Task: estimate the rev-vdW-DF2 result for an ordered monolayer of the phosphonic acid C11H25O3P (R-PO(OH)2 → RPO3H* + H*, R = undecyl, H* on a surface anion) on bare GaN(10-10) (3.04 molecules per nm², 1 per cell) (remark: protons moved, so the layer isn't quite the equation's product).
Answer: n(gauche) for the tail bonds 0 per cell, mean molecule–substrate bond count 2 per molecule and average adsorbate–substrate bond length d(O–Ga) 1.85 Å

Task: estimate the r²SCAN molecular dynamics result for one impact of a neutral 75 eV Ar atom on bare Ru(0001) (incident along the normal, aimed at a point 0.1 Å from the middle of the widest gap between the top atoms, on a line that passes 1.46 Å from Ru at the top and 1.58 Å from Ru at the top, slab at 0 K, depths below the host's highest atom, negative above it) (remark: one trajectory, not a mean).
Answer: r(projectile–nearest atom) at t = 112.4 fs 4.16 Å

Task: estimate the r²SCAN with half a core hole result for an O atom (neighbours In at 2.17 Å (which has 6 O), In at 2.18 Å (4 O), In at 2.21 Å (6 O), In at 2.25 Å (5 O); 2.41 Å from the defect) at an O vacancy (charge 0; the missing O was bonded to 4 In; nearest metals In at 1.9 Å, In at 1.9 Å, In at 2.3 Å, In at 2.4 Å and In at 3.8 Å) in amorphous InZnO_x (In/Zn = 5/1) (1 eV broadening, energy scale calibrated to ZnO's measured peak) (remark: such values missed their lab check; a learned potential made the glass; it may ionize in a larger cell).
Answer: oxygen K-edge photoabsorption onset (defined by σ reaching 0.25 Mb) 531.03 eV, centre of gravity of the oxygen K-edge X-ray absorption spectrum over 528–548 eV 537.96 eV, O K-edge XAS peak position (1st of 2 peaks) 534.3 eV and absorption peak position E$_{peak}$ at the O K edge (peak 2 of 2) 537.4 eV

Q: What does r²SCAN+rVV10 give for the reaction Y-O + H2 → Y-H + H-O of one molecule with one Y-O bond in amorphous Y2O3 (lowest found in a search over such bonds) (remark: barely checked against measurements; a learned potential made the glass; probably about 0.2 eV too low, to judge by coupled cluster on molecules; the search is unsure in glasses with a metal; the molecule may have easier ways to react)?
A: The transition state energy E$_{TS}$ (referenced to the free gas and pristine glass) is 0.25 eV.

Q: What does DD-RSH-CAM give for a silver dopant on an aluminum site (Ag$_{Al}$) in Al$_7$BN$_8$ in Cm, No. 8 (an ordered alloy, on the 4b site with 4 N neighbours at a mean 1.90 Å) (remark: less sure for a partly filled d or f shell)?
A: The (+3/+2) charge transition level above the VBM is 0.72 eV, the (+3/+2) charge transition level below the CBM is 5.17 eV, the (+2/0) charge transition level above the VBM is 1.97 eV, the (+2/0) charge transition level below the CBM is 3.93 eV, the acceptor ionization energy (0/-1) is 2.27 eV and the (0/-1) charge transition level below the CBM is 3.62 eV.

Task: estimate the DD-RSH-CAM result for a platinum interstitial (Pt$_{i}$) in alpha-As$_2$Te$_3$ (remark: a lower state may be missing; spin-orbit coupling matters here, and is left out; less sure for a partly filled d or f shell; a charge may not be stable; this method missed its lab check).
Answer: (+3/+2) charge transition level above the VBM 0.05 eV, (+3/+2) charge transition level below the CBM 0.55 eV, (+2/+1) charge transition level above the VBM 0.10 eV, (+2/+1) charge transition level below the CBM 0.50 eV, (+1/0) charge transition level above the VBM 0.14 eV and donor ionization energy (+1/0) 0.47 eV

Q: What does ωB97X-D3(BJ) give for the gas-phase reaction HfCl4 + Si(CH3)(OSiH3)3 → Hf(CH3)Cl3 + SiCl(OSiH3)3 (second reactant: a molecular model of a methyl; surface modeled: a low-k organosilicate)?
A: The ΔS$_{rxn}$ at 298 K and 1 bar is 34.1 J/(mol K).

Task: estimate the r²SCAN+rVV10 result for Nb_1 on Ti(0001) (unreacted with the surface) (remark: this method missed its lab check; the slab's magnetism may be an artefact).
Answer: −E$_{ads}$, relative to the free atom (positive for stable adsorption) 5.19 eV

Task: estimate the ωB97M-V//r²SCAN+rVV10 result for the reaction Al(CO)* + CO(g) → Al(CO)2* at a top Al atom (originally bonded to 5 F) on α-AlF3(11-20) (1.39 nm² cell) (remark: not checked against measurements; a state may be metastable).
Answer: reaction energy of ligand uptake 0.18 eV

Task: estimate the HSE06 result for Sr on Y's site in YAl3N4 in Cm (an ordered alloy, with the pure elements as reservoirs) (remark: a hybrid suits this metal reservoir poorly; not checked against measurements).
Answer: defect formation energy with E$_F$ halfway between the VBM and CBM 3.97 eV, lowest-formation-energy charge state at midgap -1 e, ΔE$_f$(q = +3) with the Fermi energy at the VBM 3.19 eV, ΔE$_f$(q = +1) with the Fermi energy at the VBM 4.20 eV, ΔE$_f$(q = 0) with the Fermi energy at the VBM 4.78 eV and ΔE$_f$(q = -1) with the Fermi energy at the VBM 5.84 eV

Task: estimate the optB88-vdW//rev-vdW-DF2 result for CH$_2$CHO* → CH$_2$CO* + H* on Pt(111) (remark: the same calculation in rev-vdW-DF2 missed its lab check).
Answer: forward barrier E$_a$,fwd, referenced to the adsorbed reactant 0.38 eV

Q: What does rev-vdW-DF2 give for an ordered monolayer of the alcohol C4H10O (R-OH → RO* + H*, R = butyl, H* on a surface anion) on bare tetragonal SrTiO3(001), SrO-ended (4.95 molecules per nm², 3 per cell) (remark: this kind of calculation missed its lab check; such tilts were far too large)?
A: The mean polar angle of the tail axes w.r.t. the surface normal is 39 degrees.

Q: What does r²SCAN on HSE06 geometries give for an iridium dopant on a germanium site (Ir$_{Ge}$) in argutite (GeO$_2$) (charge 0, spin 1/2, about D2h symmetry, nucleus: Ge with 6 O at 1.88 to 1.91 Å, 3.44 Å from the atom with the most spin, mean of 4 alike) (remark: the isotropic part lacks core polarization)?
A: The isotropic hyperfine coupling A$_{iso}$ of the ⁷³Ge nucleus is 1.05 MHz and the uniaxial part (A∥ − A$_{iso}$)/2 of the Ge-73 hyperfine tensor is -0.04 MHz.

Q: What does r2SCAN give for vacancy-mediated migration of iridium in TaC in Fm-3m, No. 225 (on C's site, paired with a vacancy of C) (remark: not checked against measurements)?
A: The vacancy–solute binding energy, positive for attraction is 0.12 eV.

Task: estimate the DD-r²SCAN result for a vacancy–hydrogen defect pair (V$_{Si}$–H$_{i}$) in alpha-quartz SiO$_2$ in P3$_2$21, No. 154 (in its lowest form at each charge) (remark: depends on the cell's size; not checked against measurements).
Answer: relaxation volume in charge state +1 with the Fermi level at the valence band maximum -7.7 Å³ and relaxation volume for q = +1, E$_F$ at the CBM 13.0 Å³

Task: estimate the optB88-vdW//rev-vdW-DF2 result for the reaction Ir(MeCp)(chd)* → Ir(cyclo[C(CH2)CHCHCHCH])(chd)* + H* on Ir(211) precovered with 7.7 O per nm² (1.82 nm² cell, chd: 1,3-cyclohexadiene) (remark: the same calculation in rev-vdW-DF2 missed its lab check on clean surfaces' barriers; an adsorbate's ring lies on the surface, and has nearly left its metal; an adsorbed state may be short-lived).
Answer: forward barrier E$_a$,fwd, referenced to the adsorbed reactant 1.34 eV

Q: What does r²SCAN+rVV10//rev-vdW-DF2 give for the elementary step cyclo[CH$_2$CH$_2$CH$_2$CHCH]* → cyclo[CH$_2$CH$_2$CHCHCH]* + H* on the Al/Ru-terminated RuAl(110) surface (remark: the same calculation in rev-vdW-DF2 missed its lab check; the slab's lower magnetic state isn't used)?
A: The forward barrier E$_a$,fwd, referenced to the adsorbed reactant is 0.27 eV and the E$_{TS}$ relative to the gas-phase reactant is -1.31 eV.

Task: estimate the r2SCAN result for a Ga atom (bonded to 5 O; 3.38 Å from the defect) at interstitial H (charge -1; as a hydroxyl; nearest metals Ga at 2.4 Å, Ga at 2.4 Å, Ga at 2.5 Å, Ga at 2.7 Å and In at 2.9 Å) in amorphous InGaO_x (In/Ga = 1/2) (remark: such values missed their lab check; a learned potential made the glass; metals trap two of the electrons, and in HSE06 such forms are almost never as stable as charge +1; includes a lasting rearrangement of the glass).
Answer: ⁷¹Ga NMR quadrupolar coupling parameter C_Q -19.2 MHz and quadrupole asymmetry parameter η 0.70

Task: estimate the HSE06 result for a carbon–titanium defect pair (C$_{Si}$–Ti$_{Si}$) in beta-Si$_3$N$_4$ (charge -1, spin 1/2, about Cs symmetry, nucleus: C with 3 N at 1.34 to 1.41 Å, part of the defect, 2.92 Å from the atom with the most spin).
Answer: isotropic HFCC for ¹³C 23.1 MHz, b(¹³C) (where A∥ = a + 2b) 1.65 MHz, net unpaired spin inside the atomic Voronoi polyhedron 0.008 electrons, atomic s spin population ρ$_s$ (PAW sphere) 0.003 electrons and p contribution to the site's PAW-sphere spin magnetisation 0.005 electrons

Q: What does PBE0-D3(BJ)/SMD//B3LYP-D4 give for the Ge(OH)$_3$-GeH$_3$ + ClO⁻ reaction (aqueous Ge-Ge oxidation, cluster model of Ge) (3 further explicit waters, etchant at 1 mol/L, one-step oxidation) (remark: this method missed its lab check)?
A: The Gibbs free energy of association of the separated reactants into the reactant complex at 25 °C is 22.5 kJ mol⁻¹, the Gibbs energy of the transition state relative to the separated reactants (2 Ge-O bonds form, Ge-Ge breaks and O-Cl breaks, 25 °C) is 67.6 kJ/mol and the ΔG of the product complex vs. separated reactants (25 °C) is -323.6 kJ mol⁻¹.

Task: estimate the ωB97M-V//ωB97X-D3(BJ) result for the gas-phase dissociative ionization e⁻ + TeMe(NHtBu) → Te(NHtBu) + CH3⁺ + 2 e⁻ (remark: not checked against measurements).
Answer: thermochemical threshold at 0 K 11.88 eV

Q: What does HISS give for an O vacancy with 2 La in place of 2 Hf beside it near the interface of orthorhombic HfO2(100) on amorphous SiO2 (0.3 Å into the orthorhombic HfO2 from interface 1) (remark: one site in one model; a hybrid's energy for a metal is a doubtful reference; not checked against measurements)?
A: The passivation reaction energy (negative if exothermic) exchanging atoms with double hcp La and hcp Hf (Fermi level at mid-gap of orthorhombic HfO2) is 1.59 eV.

Task: estimate the harmonic transition-state theory on rev-vdW-DF2 result for dissociation of adsorbed C$_2$H$_2$ into 2 adsorbed CH on the Al-terminated Ni$_2$Al$_3$(10-11) surface (remark: this method missed its lab check on barriers).
Answer: base-10 logarithm of the forward reaction rate constant in s⁻¹ at 200 °C -6.5, base-10 logarithm of the forward reaction rate constant in s⁻¹ at 300 °C -3.0, base-10 logarithm of the forward reaction rate constant in s⁻¹ at 400 °C -0.5, base-10 logarithm of the per-site reverse rate constant in s⁻¹ at 300 °C and unit coverages -16.0 and log10 of the reaction probability per incident gas molecule at 300 °C 0.0

Q: What does r2SCAN give for an In atom (neighbours O at 2.06, 2.11, 2.14, 2.26 and 2.38 Å; nearest metal In at 3.37 Å; 3.55 Å from the defect) at an O vacancy (charge +2; the missing O was bonded to 4 In; nearest metals In at 2.3 Å, In at 2.5 Å, In at 2.7 Å, In at 2.8 Å and Zn at 3.1 Å) in amorphous In-Zn oxide (In:Zn = 1:1) (remark: not checked against measurements; a learned potential made the glass; includes a lasting rearrangement of the glass; without the cell's charged background, about 0.2 eV higher per unit of positive charge; with the core hole its sign may differ)?
A: The ΔE$_B$(In 1s, initial state) with respect to the pristine-film In average is 0.52 eV and the initial-state In 1s core-level shift (CLS) from the same atom's binding energy in the pristine structure is 0.61 eV.

Task: estimate the LAK on r²SCAN geometries result for an In atom (with a share of the trapped electrons; neighbours O at 2.18, 2.19, 2.20 and 2.30 Å; nearest metal In at 3.03 Å; 1.41 Å from the defect) at an O vacancy with one H 3.4 Å away (charge -1; as H on metal; the missing O was bonded to 1 In, 1 Ga and 2 Zn; the metals nearest to the vacant site are In at 1.4 Å, In at 2.1 Å, In at 2.1 Å, Zn at 3.0 Å and Ga at 3.4 Å) in amorphous In-Ga-Zn oxide (In:Ga:Zn = 4:2:3) (remark: such values missed their lab check, which had only other elements; a learned potential made the glass; metals trap two of the electrons, and in HSE06 such forms are almost never as stable as charge +1; the sign means little, as η is near 1).
Answer: ¹¹⁵In nuclear quadrupole coupling constant (C_Q) -138 MHz and quadrupole asymmetry parameter η 0.79

Q: What does TASK give for an N vacancy with added H near the interface of Al2SiO5 on GaN(0001) (0.8 Å into the GaN from interface 2, the N face, (000-1), of GaN against Al2SiO5) (remark: one site in one model; a metastable level in HSE06; the passivant doesn't stay bonded at the defect; includes a wider rearrangement of the stack; its depth differs with its charge; the same calculation in HSE06 missed its lab check)?
A: The (+2/+1) charge transition level above the VBM of GaN is 2.39 eV.

Task: estimate the r2SCAN result for a Ga atom (bonded to 4 O; 2.99 Å from the defect) at interstitial H (charge -1; as H on metal; nearest metals In at 1.8 Å, In at 2.2 Å, In at 2.5 Å, Ga at 3.0 Å and Ga at 3.2 Å) in amorphous InGaO_x (In/Ga = 1/1) (remark: not checked against measurements; a learned potential made the glass; usually not the lowest form at this charge; without the cell's charged background, about 0.2 eV higher per unit of positive charge; with the core hole its sign may differ).
Answer: ΔE$_B$(Ga 1s, initial state) with respect to the pristine-film Ga average 0.08 eV and initial-state Ga 1s core-level shift (CLS) from the same atom's binding energy in the pristine structure 0.00 eV

Q: What does r²SCAN ΔSCF on r²SCAN+rVV10 geometries give for a surface Al atom (bonded to 3 O, and to Br of the adsorbate; 0.2 Å above the adsorbate-free surface's top heavy atom) beside intact adsorbed Br2 on clean (0001) face of Al$_2$O$_3$ in the alpha phase (coverage 0.73 per nm²) (remark: its lab check passed, but had no case like this; its calibration, in a metal, may not carry over)?
A: The Al 2p3/2 BE (vs. E$_{vac}$ of the adsorbate-free surface, one-point calibration to experiment) is 78.86 eV.

Q: What does HSE06 give for a ruthenium dopant on a carbon site (Ru$_{C}$) in Si$_2$CN$_4$ in Aea2, No. 41 (with the pure elements as reservoirs) (remark: a hybrid suits this metal reservoir poorly; not checked against measurements)?
A: The ΔE$_f$(q = -2) with the Fermi energy at the VBM is 12.04 eV and the ΔE$_f$(q = -4) with the Fermi energy at the VBM is 22.65 eV.

Q: What does DD-r²SCAN give for a titanium dopant on a boron site (Ti$_{B}$) in c-BN (in its lowest form at each charge) (remark: not checked against measurements)?
A: The relaxation volume in charge state -1 with the Fermi level at the valence band maximum is 13.4 Å³, the relaxation volume for q = -1, E$_F$ at the CBM is 12.8 Å³, the strain derivative of the defect formation energy, dE_f/dε, for biaxial tension in the (001) plane, q = -1, E$_F$ at the VBM is -539 meV/% and the strain coefficient of the formation energy for uniaxial stress along [110], tension positive, charge state q = -1, E$_F$ = VBM is -272 meV/%.

Q: What does r²SCAN+rVV10 give for the etch step (*Ge)GeF3 → *GeF + GeF2(g) (GeF2 leaving; once the site has reacted with 2 HF) on Ge(100)-(2×1), with one H on each dimer atom (1.28 nm² cell)?
A: The ΔZPE for the barrier (transition state minus initial state) is -0.04 eV.

Task: estimate the ωB97M-V//ωB97X-D3(BJ) result for the gas-phase dissociation Al(OH)(Me-amd)2⁺ → Al(OH)(Me-amd) + Me-amd⁺ (rearranged) (Me-amd: N,N'-dimethylacetamidinato) (remark: not checked against measurements).
Answer: dissociation energy at 0 K 6.01 eV